PBEsol run on iridium (Ir) (Fm-3m), Ir-site Re impurity at the 60° dislocation (b = 1/2⟨110⟩), Burgers vector 1/2⟨110⟩, line along ⟨110⟩, glide plane (111), one defect per 8.1 Å of line finished: distance from the dislocation core center to the most stable site = 2.1 Å
r2SCAN run on GaSb (F-43m), Ga vacancy at the Ga core of the 30° Shockley partial, Burgers vector 1/6⟨112⟩, line along ⟨110⟩, glide plane (111), core structure: glide set, with its core atoms paired along the line, one defect per 17.3 Å of line finished: core-centre distance of the minimum-energy site, charge -1 = 0.6 Å, Voronoi excess volume, before segregation, of its most favourable core site at charge -1 = -5.2 %
r2SCAN run on InP (F-43m), P vacancy at the perfect screw dislocation, Burgers vector 1/2⟨110⟩, line along ⟨110⟩, core structure: glide set, reconstructed with a double period, one defect per 16.7 Å of line finished: core-centre distance of the minimum-energy site, charge +1 = 0.6 Å, Voronoi excess volume, before segregation, of its most favourable core site at charge +1 = -3.9 %
r2SCAN run on carbon (C) (Fd-3m), 90° Shockley partial dislocation with an C interstitial, Burgers vector 1/6⟨112⟩, line along ⟨110⟩, glide plane (111), core structure: glide set, with the double-period reconstruction, one defect per 10.1 Å of line finished: core-centre distance of the minimum-energy site, charge 0 = 0.1 Å, Voronoi excess volume, before segregation, of its most favourable core site at charge 0 = 3.5 %